Calculated properties

In3AlAs4 in I-42m; r2SCAN meta-GGA; total magnetic moment per atom: 0.00 μ_B/atom
tetragonal UB₄ in P4/mbm; r2SCAN+rVV10; total magnetic moment per atom: 0.00 μ_B/atom
Sc8Al7CrF48 in R-3; r2SCAN meta-GGA (remark: the magnetic order is undecided); total magnetic moment per atom: 0.05 μ_B/atom
hexagonal Hf₄PdC₃ in P6₃/mmc; r2SCAN meta-GGA; total magnetic moment per atom: 0.00 μ_B/atom